First-principles data

amorphous InGaZnO4 of low density (5.24 g/cm³), O atom (bonded to 1 In, 1 Ga and 2 Zn at 1.90 to 2.15 Å), defect-free, quenched sample 3 by r2SCAN (remark: such values missed their lab check; a learned potential made the glass) → ¹⁷O quadrupolar coupling constant C_Q 1.56 MHz, quadrupolar asymmetry 0.78